{"formula": "orthorhombic MnFeNS", "sg": "No. 33", "case": "double counting: fixed, bands: r2scan, kelvin: 600, wavelength: 5000", "xc": "r²SCAN+DMFT at 600 K with no U on the anions and a fixed double counting, paramagnetic, from the conductivity under 0.5 eV", "remark": "as a metal, which may be false", "ħω_p (DMFT, σ(ω) integrated from 0 to 0.5 eV) [eV]": 3.64}
{"formula": "Fe3GaGeTe3", "sg": "P-3m1", "case": "double counting: fixed, bands: r2scan, kelvin: 600, wavelength: 5000", "xc": "r²SCAN+DMFT at 600 K with no U on the anions and a fixed double counting, paramagnetic, from the conductivity under 0.5 eV", "ħω_p (DMFT, σ(ω) integrated from 0 to 0.5 eV) [eV]": 2.34}
{"formula": "tetragonal LiCu2Mn5Te8", "sg": "No. 115", "case": "double counting: fixed, bands: r2scan, kelvin: 600, wavelength: 5000", "xc": "r²SCAN+DMFT at 600 K with no U on the anions and a fixed double counting, paramagnetic, from the conductivity under 0.5 eV", "ħω_p (DMFT, σ(ω) integrated from 0 to 0.5 eV) [eV]": 2.34}
{"formula": "rhombohedral MgNi9Ge2AsO16", "sg": "No. 166", "case": "double counting: following, bands: r2scan, kelvin: 600, wavelength: 5000", "xc": "r²SCAN+DMFT at 600 K with no U on the anions, paramagnetic, from the conductivity under 0.5 eV", "ħω_p (DMFT, σ(ω) integrated from 0 to 0.5 eV) [eV]": 1.91}
{"formula": "Ti3N3F2", "sg": "I4/mmm", "case": "double counting: following, bands: r2scan, kelvin: 600, wavelength: 633", "xc": "r²SCAN+DMFT at 600 K with no U on the anions, paramagnetic, from the conductivity under 0.5 eV", "ħω_p (DMFT, σ(ω) integrated from 0 to 0.5 eV) [eV]": 3.25}
{"formula": "cubic LaMn", "sg": "No. 221", "case": "double counting: fixed, bands: r2scan, kelvin: 600, wavelength: 5000", "xc": "r²SCAN+DMFT at 600 K with a fixed double counting, paramagnetic, from the conductivity under 0.5 eV", "ħω_p (DMFT, σ(ω) integrated from 0 to 0.5 eV) [eV]": 3.81}
{"formula": "monoclinic FeCoP2", "sg": "No. 11", "xc": "r²SCAN+DMFT at 600 K with no U on the anions and a fixed double counting, paramagnetic, from the conductivity under 0.5 eV", "ħω_p (DMFT, σ(ω) integrated from 0 to 0.5 eV) [eV]": 3.08}
{"formula": "tetragonal Mn2FeSi6", "sg": "No. 123", "case": "double counting: fixed, bands: r2scan, kelvin: 600, wavelength: 5000", "xc": "r²SCAN+DMFT at 600 K with a fixed double counting, paramagnetic, from the conductivity under 0.5 eV", "ħω_p (DMFT, σ(ω) integrated from 0 to 0.5 eV) [eV]": 2.97}
{"formula": "tetragonal ordered Hf0.5Ti0.5N", "sg": "No. 123", "xc": "r²SCAN+DMFT at 600 K with no U on the anions, paramagnetic, from the conductivity under 0.5 eV", "ħω_p (DMFT, σ(ω) integrated from 0 to 0.5 eV) [eV]": 7.31}
{"formula": "monoclinic Ti2O3", "sg": "No. 15", "case": "double counting: following, bands: r2scan, kelvin: 600, wavelength: 633", "xc": "r²SCAN+DMFT at 600 K with no U on the anions, paramagnetic, from the conductivity under 0.5 eV", "remark": "as a metal, which may be false", "ħω_p (DMFT, σ(ω) integrated from 0 to 0.5 eV) [eV]": 2.69}
{"formula": "orthorhombic DyFe2B6", "sg": "No. 71", "case": "double counting: fixed, bands: r2scan, kelvin: 600, wavelength: 5000", "xc": "r²SCAN+DMFT at 600 K with a fixed double counting, paramagnetic, from the conductivity under 0.5 eV", "ħω_p (DMFT, σ(ω) integrated from 0 to 0.5 eV) [eV]": 3.29}
{"formula": "tetragonal DyFeSi3", "sg": "No. 107", "case": "double counting: fixed, bands: r2scan, kelvin: 600, wavelength: 5000", "xc": "r²SCAN+DMFT at 600 K with a fixed double counting, paramagnetic, from the conductivity under 0.5 eV", "ħω_p (DMFT, σ(ω) integrated from 0 to 0.5 eV) [eV]": 3.65}
{"formula": "monoclinic Sm4TaN5", "sg": "No. 12", "case": "double counting: following, kelvin: 600, wavelength: 555", "xc": "r²SCAN+DMFT at 600 K with no U on the anions, paramagnetic, from the conductivity under 0.5 eV", "ħω_p (DMFT, σ(ω) integrated from 0 to 0.5 eV) [eV]": 4.61}
{"formula": "FePd4", "sg": "I4/m", "xc": "r²SCAN+DMFT at 600 K with a fixed double counting, paramagnetic, from the conductivity under 0.5 eV", "ħω_p (DMFT, σ(ω) integrated from 0 to 0.5 eV) [eV]": 5.09}
{"formula": "trigonal Mn3FeAs4", "sg": "No. 164", "case": "double counting: fixed, bands: r2scan, kelvin: 600, wavelength: 5000", "xc": "r²SCAN+DMFT at 600 K with no U on the anions and a fixed double counting, paramagnetic, from the conductivity under 0.5 eV", "ħω_p (DMFT, σ(ω) integrated from 0 to 0.5 eV) [eV]": 3.69}
{"formula": "orthorhombic Mn2NTe", "sg": "No. 63", "case": "double counting: fixed, bands: r2scan, kelvin: 600, wavelength: 5000", "xc": "r²SCAN+DMFT at 600 K with no U on the anions and a fixed double counting, paramagnetic, from the conductivity under 0.5 eV", "ħω_p (DMFT, σ(ω) integrated from 0 to 0.5 eV) [eV]": 2.46}